DFT results

HSE06 predicts that monoclinic AlGaMgSe4 in P2, #3 (SL with (m, n) = (2, 2)) has a crystal density of 4.086 g cm⁻³, a mean nearest-neighbour distance of 2.437 Å, a cell length a of 5.470 Å, a b-axis lattice constant of 10.94 Å, a lattice parameter c of 5.935 Å and a conventional unit cell angle β of 90.00 degrees.
r²SCAN gives tetragonal Cu6NiPt in P4/nmm, #129 (SL with (m, n) = (2, 2)) a crystal density of 11.11 g cm⁻³, a mean nearest-neighbour distance of 2.526 Å, a cell length a of 3.675 Å, a lattice parameter c of 14.05 Å, an average nearest-neighbor distance around Pt (CN = 12) of 2.600 Å and an average nearest-neighbor distance around Ni (CN = 12) of 2.523 Å.
PBEsol predicts that rhombohedral BSc3 in R-3m, #166 has a crystal density of 3.064 g cm⁻³, a mean nearest-neighbour distance of 2.606 Å, a cell length a of 3.255 Å, a lattice parameter c of 25.81 Å and an average nearest-neighbor distance around B (CN = 6) of 2.390 Å.
r²SCAN predicts that orthorhombic GaIn3PdPt in Cmme, #67 (SL with (m, n) = (1, 1)) has a crystal density of 9.483 g cm⁻³, a mean nearest-neighbour distance of 2.708 Å, a cell length a of 8.831 Å, a b-axis lattice constant of 8.978 Å, a lattice parameter c of 6.322 Å and an average nearest-neighbor distance around Pt (CN = 8) of 2.730 Å.
r²SCAN predicts that CaRu2Ni3 in P6/mmm has a crystal density of 7.700 g cm⁻³, a mean nearest-neighbour distance of 2.576 Å, a cell length a of 5.054 Å, a lattice parameter c of 4.078 Å and an average nearest-neighbor distance around Ru (CN = 6) of 2.507 Å.
r²SCAN gives trigonal AlNi2Sn2 in P-3m1, #164 a crystal density of 7.657 g cm⁻³, a mean nearest-neighbour distance of 2.590 Å, a cell length a of 4.240 Å, a lattice parameter c of 5.317 Å and an average nearest-neighbor distance around Sn (CN = 11) of 2.848 Å.
r²SCAN predicts that orthorhombic Ta4VW in Pmmm, #47 (SL with (m, n) = (1, 1)) has a crystal density of 15.67 g cm⁻³, a mean nearest-neighbour distance of 2.774 Å, a cell length a of 3.225 Å, a b-axis lattice constant of 6.455 Å, a lattice parameter c of 9.757 Å and an average nearest-neighbor distance around V (CN = 8) of 2.762 Å.
r²SCAN gives monoclinic Br4Cl2KNaNb in Cm, #8 (SL with (m, n) = (1, 1)) a crystal density of 3.414 g cm⁻³, a mean nearest-neighbour distance of 2.617 Å, a cell length a of 12.15 Å, a b-axis lattice constant of 7.431 Å, a lattice parameter c of 7.256 Å and a conventional unit cell angle β of 125.9 degrees.